Computed values

Task: estimate the TASK result for an In vacancy near the interface of HfO2 on In-terminated InAs(001) (0.2 Å into the InAs from interface 2, the lower cation-terminated (001) face of InAs against HfO2, at a site bonded to 2 As + 3 O) (remark: one site in one model; one charge is only metastable; includes a wider rearrangement of the stack; the defect moves or rebonds away from this site; the same calculation in HSE06 missed its lab check).
Answer: thermodynamic charge-state transition energy (-1/-2) from the valence band top of InAs 0.68 eV

Task: estimate the r²SCAN result for interstitial H near the interface of Al2O3 on In-terminated InAs(001) (7.1 Å into the InAs from interface 1, the upper cation-terminated (001) face of InAs against Al2O3, bonded to 1 As at charge +1, bonded to 1 In at charge -1) (remark: one site in one model; one charge is only metastable; its depth differs with its charge; the same calculation in HSE06 missed its lab check).
Answer: thermodynamic charge-state transition energy (+1/-1) from the valence band top of InAs 0.68 eV and thermodynamic charge-state transition energy (0/-1) from the valence band top of InAs 0.27 eV